Al₆La₂Zn₃ (P-62m, No. 189) by r2SCAN, for the best-conducting or the mean polarisation (remark: above a zero of ε1 at 0.77 eV that is too damped to count) → lowest plasmon energy ħω_p (highest-conductivity or averaged polarization) 13.49 eV
AlCY (Cmcm, No. 63) by r2SCAN meta-GGA → E_f -0.51 eV atom⁻¹